First-principles data

the Se-doped a-Ti0.50Si0.50/Si contact (sample 10, dopant on Si site 6 in the film, coordination 5 Ti + 1 Si) was studied in PET-MAD (a learned potential, unrelaxed), where its energy change on segregation from the bulk equals -1.61 eV.
Within HSE06 + SOC, Ga-doped a-Ti0.50(Si,Ge)0.50/Si0.5Ge0.5 contact sample 3 (dopant on Si site 1, plane 3, coordination: 2 Ge + 2 Si) is found to have an energy change on segregation from the bulk of -0.648 eV and a shift in the Schottky barrier for electrons of 0.239 eV.